Simulation summary

Experiment gives SrCl2 (Fm-3m) a band gap of 7.5 eV. When fluorite-type SrCl2 [Fm-3m] is calculated with GW (G₀W₀@PBE), the calculated lowest direct band-gap energy E_dir is 8.103 eV.